First-principles data

With r²SCAN+U+rVV10, we obtain for KPbCrCl6 in No. 149 a magnetic moment per atom of 0.0 μ_B/atom.

With r²SCAN, we obtain for MgPd6As in No. 123 a R(450 nm) of 65 %, a R(550 nm) of 64 %, a R(633 nm) of 63 % and a R(650 nm) of 63 %.

With r²SCAN, we obtain for pyrite-type manganese diselenide an electron occupation of the 3d subshell per manganese atom of 5.3, a VBM-referenced center of mass of the occupied Mn 3d partial DOS of -3.34 eV, an electron occupation of the 4p subshell per selenium atom of 4.6 and a VBM-referenced center of mass of the occupied Se 4p partial DOS of -3.78 eV.

Calculations on Cs2SBr6 in No. 225 with r²SCAN with spin–orbit coupling yield a SO split-off energy of 0.26 eV, a valence-band spin splitting Δ_v of 0.00 meV, a VB spin-splitting coefficient α of 0.00 eV Å, a SOC-induced conduction-band spin splitting of 0.00 meV and a spin-splitting coefficient α_CB of 0.00 eV Å.